DFT results

Within DFT-r2SCAN, LaCuO3 (R-3c) (+2.4% uniaxial strain along [0001]) is found to have a DOS near E<sub>F</sub> (about ±0.2 eV) of 0.260 states/eV per atom, a strain energy per atom of 4.289 meV atom⁻¹ and a uniaxial tensile stress (negative in compression) of 4.978 GPa.

intermetallic IrCoCuAl (No. 216) was studied in DFT-r2SCAN, where its DOS near E<sub>F</sub> (about ±0.2 eV) equals 0.561 states/eV per atom, its avg. Fermi velocity v<sub>F</sub> equals 4.666 10⁵ m/s, its spin polarization around the Fermi energy equals -51.46 % and its maximum atom-resolved spin moment equals 1.568 μ_B.

Within DFT-r2SCAN, intermetallic ScTiIrGa (No. 99) is found to have a DOS near E<sub>F</sub> (about ±0.2 eV) of 0.840 states/eV per atom, an avg. Fermi velocity v<sub>F</sub> of 2.463 10⁵ m/s, a polarization-averaged intraband plasma energy of 3.587 eV, a Drude plasma frequency for light polarized in the basal plane of 2.576 eV, a ħω_p,c of 5.032 eV and a ⟨ρλ⟩ (orientational average) of 12.56 10⁻¹⁶ Ω m².

intermetallic SrMg<sub>4</sub>Sc (No. 216) (+1.6% uniaxial strain along [110]) was studied in DFT (LDA), where its DOS near E<sub>F</sub> (about ±0.2 eV) equals 0.931 states/eV per atom.

Within DFT-PBEsol, Si<sub>5</sub>C (No. 156) (at 6 GPa) is found to have a DOS near E<sub>F</sub> (about ±0.2 eV) of 0.171 states/eV per atom.

intermetallic Hg<sub>2</sub>Pd<sub>3</sub> (No. 12) was studied in BEEF-vdW, where its DOS near E<sub>F</sub> (about ±0.2 eV) equals 0.436 states/eV per atom.

the yttrium zirconium nitride YZr<sub>2</sub>N<sub>3</sub> (No. 139) (+1% biaxial strain in the (001) plane) was studied in DFT-r2SCAN, where its DOS near E<sub>F</sub> (about ±0.2 eV) equals 0.269 states/eV per atom, its strain energy per atom equals 4.083 meV atom⁻¹ and its average of the two in-plane principal stresses (tension taken as positive) equals 4.942 GPa.

Within DFT-r2SCAN, intermetallic WPt<sub>2</sub> (No. 139) (on the lattice of TaPt2) is found to have a DOS near E<sub>F</sub> (about ±0.2 eV) of 0.571 states/eV per atom and an avg. Fermi velocity v<sub>F</sub> of 2.289 10⁵ m/s.

Within DFT-HSE06, intermetallic Ti<sub>2</sub>Ni<sub>3</sub> (No. 12) (on the lattice of Ti2Pt3) is found to have a DOS near E<sub>F</sub> (about ±0.2 eV) of 0.597 states/eV per atom.

Within WC, L12 Au<sub>3</sub>Cu (remark: doubtful: the k-mesh, or the interpolation on it, may be too coarse) is found to have a DOS near E<sub>F</sub> (about ±0.2 eV) of 0.327 states/eV per atom and an avg. Fermi velocity v<sub>F</sub> of 8.290 10⁵ m/s.

Within DFT-r2SCAN, the molybdenum platinum selenide MoPtSe<sub>4</sub> (No. 187) is found to have a DOS near E<sub>F</sub> (about ±0.2 eV) of 0.518 states/eV per atom.

the titanium indium carbide Ti<sub>2</sub>InC (No. 194) was studied in rMS-RPBEl, where its DOS near E<sub>F</sub> (about ±0.2 eV) equals 0.298 states/eV per atom.

intermetallic AuCu (No. 221) was studied in DFT-PBEsol, where its DOS near E<sub>F</sub> (about ±0.2 eV) equals 0.288 states/eV per atom, its avg. Fermi velocity v<sub>F</sub> equals 12.42 10⁵ m/s, its polarization-averaged intraband plasma energy equals 8.937 eV and its ⟨ρλ⟩ (orientational average) equals 7.470 10⁻¹⁶ Ω m².

Within DFT-HSE06, the indium tin antimonide InSnSb (No. 156) is found to have a DOS near E<sub>F</sub> (about ±0.2 eV) of 0.336 states/eV per atom, an avg. Fermi velocity v<sub>F</sub> of 9.821 10⁵ m/s, a Hill-averaged shear modulus G<sub>H</sub> of 23.18 GPa, a Young's modulus E in the Hill approximation of 57.40 GPa, a C11 of 71.19 GPa and a C12 of 12.01 GPa.

the lanthanum osmium aluminum boride LaOs<sub>2</sub>Al<sub>2</sub>B (No. 123) was studied in SCAN, where its DOS near E<sub>F</sub> (about ±0.2 eV) equals 0.303 states/eV per atom.

Within DFT-r2SCAN, the lanthanum gold fluoride LaAuF<sub>6</sub> (No. 225) is found to have a DOS near E<sub>F</sub> (about ±0.2 eV) of 0.896 states/eV per atom.